Computed values

When the gas-phase DEA channel AlH$_{2}$(CH=CH2) + e⁻ → C$_{2}$H$_{3}$⁻ + AlH$_{2}$ is calculated with ωB97M-V//ωB97X-D3(BJ) (remark: not checked against measurements), the thermochemical threshold energy at 0 K is 3.27 eV. When the gas-phase dissociative electron attachment e⁻ + Nb(NtBu)F2 → Nb(NtBu)F + F⁻ is calculated with PBE0-D3(BJ)//ωB97X-D3(BJ) (remark: not checked against measurements), the thermochemical threshold energy at 0 K is 3.06 eV. We ran PBE0-D3(BJ)//ωB97X-D3(BJ) on the gas-phase electron-impact dissociative ionization e + CuHF → CuF⁺ + H + 2e (remark: not checked against measurements) and found that its thermochemical threshold energy at 0 K is 12.20 eV. We ran ωB97M-V//ωB97X-D3(BJ) on the gas-phase ion-pair formation e⁻ + Ni(dmap) → Ni⁻ + dmap⁺ (rearranged) + e⁻ (dmap: 1-dimethylamino-2-propoxo) (remark: not checked against measurements; the double hybrid and the other functionals disagree) and found that its thermochemical threshold energy at 0 K is 7.46 eV. We ran CCSD(T)//ωB97X-D3(BJ) on the electron-impact fragmentation of WCl$_{3}$(NH$_{2}$) gas into the cation WCl$_{2}$(NH$_{2}$)⁺ and the atomic anion Cl⁻ (remark: not checked against measurements; a ground state's spin is unsure) and found that its thermochemical threshold energy at 0 K is 7.85 eV. When the gas-phase dissociative ionization e⁻ + InH2(NMe3) → InH2⁺ + NMe3 + 2 e⁻ is calculated with CCSD(T)//ωB97X-D3(BJ) (remark: not checked against measurements), the thermochemical threshold energy at 0 K is 7.52 eV. We ran PBE0-D3(BJ)//ωB97X-D3(BJ) on the CO⁺ + MoH(CO)$_{4}$ + 2e⁻ fragmentation channel of gas-phase MoH(CO)$_{5}$ under electron impact (remark: not checked against measurements) and found that its thermochemical threshold energy at 0 K is 15.52 eV. When the gas-phase ion-pair formation e⁻ + FeCp(CO) → Fe(CO)⁺ + Cp⁻ + e⁻ is calculated with r²SCAN-D4//ωB97X-D3(BJ) (remark: not checked against measurements), the thermochemical threshold energy at 0 K is 9.40 eV. When the dissociative attachment process e + SiHFCl → Cl + SiHF⁻ in the gas phase is calculated with ωB97M-V//ωB97X-D3(BJ) (remark: not checked against measurements), the thermochemical threshold energy at 0 K is 2.65 eV. We ran ωB97M-V//ωB97X-D3(BJ) on the gas-phase dissociative electron attachment e⁻ + MoO2(NMe2)2 → MoO2(NMe2)⁻ + NMe2 (remark: not checked against measurements) and found that its thermochemical threshold energy at 0 K is 1.63 eV. When the dissociative attachment process e + WHF$_{2}$ → H + WF$_{2}$⁻ in the gas phase is calculated with B2GP-PLYP-D3(BJ)//ωB97X-D3(BJ) (remark: not checked against measurements; a ground state's spin is unsure), the thermochemical threshold energy at 0 K is 1.47 eV. We ran ωB97M-V//ωB97X-D3(BJ) on the gas-phase dissociative electron attachment e⁻ + SnMe3(OCH2CF3) → SnMe3⁻ + OCH2CF3 (remark: not checked against measurements) and found that its thermochemical threshold energy at 0 K is 2.20 eV. When the gas-phase dissociative electron attachment e⁻ + BH2(PH3) → BH(PH3)⁻ + H is calculated with PBE0-D3(BJ)//ωB97X-D3(BJ) (remark: not checked against measurements), the thermochemical threshold energy at 0 K is 3.68 eV. We ran r²SCAN-D4//ωB97X-D3(BJ) on electron-impact ion-pair formation from gas-phase WO(OH)2 giving W(OH)2⁺ and O⁻ (remark: not checked against measurements) and found that its thermochemical threshold energy at 0 K is 13.12 eV. We ran ωB97M-V//ωB97X-D3(BJ) on the gas-phase dissociative ionization e⁻ + SiMe2(vinyl) → SiMe(vinyl)⁺ + CH3 + 2 e⁻ (remark: not checked against measurements) and found that its thermochemical threshold energy at 0 K is 10.24 eV. When the electron-impact fragmentation of RuH$_{2}$F gas into the cation RuHF⁺ and the atomic anion H⁻ is calculated with r²SCAN-D4//ωB97X-D3(BJ) (remark: not checked against measurements; a species has a lower, rearranged form), the thermochemical threshold energy at 0 K is 10.61 eV. We ran ωB97M-V//ωB97X-D3(BJ) on the gas-phase ion-pair formation e⁻ + InMe(OMe) → InMe⁺ + OCH3⁻ + e⁻ (remark: not checked against measurements) and found that its thermochemical threshold energy at 0 K is 7.74 eV. When the gas-phase electron-impact dissociative ionization AgCl(N$_{2}$) + e⁻ → Cl⁺ + Ag(N$_{2}$) + 2e⁻ is calculated with CCSD(T)//ωB97X-D3(BJ) (remark: not checked against measurements; a ligand is only loosely held, with no true bond), the thermochemical threshold energy at 0 K is 16.57 eV. We ran r²SCAN-D4//ωB97X-D3(BJ) on the gas-phase dissociative ionization e⁻ + MoCl4(NCMe)2 → MoCl3(NCMe)2⁺ + Cl + 2 e⁻ (NCMe: acetonitrile) (remark: not checked against measurements) and found that its thermochemical threshold energy at 0 K is 8.94 eV. We ran ωB97M-V//ωB97X-D3(BJ) on the gas-phase dissociative ionization e⁻ + Hdmae → NMe2⁺ + CH2CH2OH + 2 e⁻ (parent molecule: 2-dimethylaminoethanol) (remark: a ground state's spin is unsure; the ion is taken intact, though it has a lower isomer) and found that its thermochemical threshold energy at 0 K is 12.21 eV. We ran r²SCAN-D4//ωB97X-D3(BJ) on the gas-phase DEA channel Sn(SiH$_{3}$)$_{4}$ + e⁻ → Sn(SiH$_{3}$)$_{3}$ + SiH$_{3}$⁻ (remark: not checked against measurements) and found that its thermochemical threshold energy at 0 K is 1.26 eV. When the OH⁺ + Ca(OH) + 2e⁻ fragmentation channel of gas-phase Ca(OH)$_{2}$ under electron impact is calculated with PBE0-D3(BJ)//ωB97X-D3(BJ) (remark: not checked against measurements), the thermochemical threshold energy at 0 K is 17.38 eV. We ran B2GP-PLYP-D3(BJ)//ωB97X-D3(BJ) on the gas-phase dissociative electron attachment e⁻ + ReO2Cl2 → ReOCl2⁻ + O (remark: not checked against measurements) and found that its thermochemical threshold energy at 0 K is 3.95 eV. We ran ωB97M-V//ωB97X-D3(BJ) on the gas-phase ion-pair formation e⁻ + SnF4(py) → SnF3(py)⁺ + F⁻ + e⁻ (py: pyridine) (remark: not checked against measurements) and found that its thermochemical threshold energy at 0 K is 8.48 eV. We ran ωB97M-V//ωB97X-D3(BJ) on the electron-impact fragmentation of ReOF$_{3}$ gas into the cation ReF$_{3}$⁺ and the atomic anion O⁻ (remark: not checked against measurements) and found that its thermochemical threshold energy at 0 K is 13.54 eV. When the CO⁺ + Rh(NO) + 2e⁻ fragmentation channel of gas-phase Rh(CO)(NO) under electron impact is calculated with ωB97M-V//ωB97X-D3(BJ) (remark: not checked against measurements), the thermochemical threshold energy at 0 K is 15.87 eV. We ran PBE0-D3(BJ)//ωB97X-D3(BJ) on the gas-phase electron-impact dissociative ionization SiH$_{2}$(OSiH$_{3}$) + e⁻ → H⁺ + SiH(OSiH$_{3}$) + 2e⁻ (remark: not checked against measurements) and found that its thermochemical threshold energy at 0 K is 16.15 eV. We ran PBE0-D3(BJ)//ωB97X-D3(BJ) on the gas-phase dissociative electron attachment e⁻ + AlBr3(OMe2) → AlBr2(OMe2) + Br⁻ (remark: not checked against measurements) and found that its thermochemical threshold energy at 0 K is 1.18 eV. We ran ωB97M-V//ωB97X-D3(BJ) on the dissociative (e, 2e) ionisation of an isolated Zn(allyl) molecule into allyl⁺ and atomic zinc (remark: not checked against measurements) and found that its thermochemical threshold energy at 0 K is 8.04 eV. We ran CCSD(T)//ωB97X-D3(BJ) on the gas-phase dissociative ionization e⁻ + SiMe2(OEt) → SiMe(OEt) + CH3⁺ + 2 e⁻ (remark: not checked against measurements) and found that its thermochemical threshold energy at 0 K is 11.96 eV. We ran ωB97M-V//ωB97X-D3(BJ) on the gas-phase dissociative electron attachment e⁻ + ZrHF2 → ZrHF + F⁻ (remark: not checked against measurements) and found that its thermochemical threshold energy at 0 K is 3.60 eV. When the gas-phase dissociative ionization e⁻ + FeI2(CO)4 → FeI(CO)4⁺ + I + 2 e⁻ is calculated with PBE0-D3(BJ)//ωB97X-D3(BJ) (remark: not checked against measurements; includes a large, rough spin-orbit shift), the thermochemical threshold energy at 0 K is 9.69 eV.